Simulation summary

formula  case  functional  remark  stable charge with the Fermi level at the VBM of amorphous InGaZn4O7 [e]  stable charge with the Fermi level at the CBM of amorphous InGaZn4O7 [e]
O_i near the a-Al2O3/a-InGaZn4O7 interface  depth of 5.1 Å in amorphous Al2O3 from interface 1, 3 Al neighbor(s) in charge state 0, 3 Al neighbor(s) in charge state -2  DFT-HSE06  one site in one model; shallow levels aren't counted; the defect moves or rebonds away from this site  0.00  -2